[rev-vdW-DF2] MoCp2(NH) adsorbed on Mo/N-terminated β-Mo2N(001) (remark: the program warned about an electronic state; some starts fell apart, so it may be short-lived): d(Mo_ads–N_surf), shortest = 2.29 angstrom, shortest bond between an Mo atom of the adsorbate and an Mo atom of the surface = 2.69 angstrom, d(C_ads–Mo_surf), shortest = 2.23 angstrom, d(H_ads–Mo_surf), shortest = 2.09 angstrom, d(N_ads–Mo_surf), shortest = 2.00 angstrom, longest molybdenum-carbon bond length in the adsorbate = 2.44 angstrom